Computed values

With B3LYP-D4/C-PCM with 12 explicit outer waters, we obtain for the [NiF3(H2O)3]⁻ anion in water (octahedral coordination, spin triplet) an av. Ni–F bond distance of 2.048 angstrom, an average nickel–water bond length of 2.113 angstrom, a no. of H-bonds donated to outer H₂O of 6 and a number of hydrogen bonds accepted from outer-sphere water molecules of 9.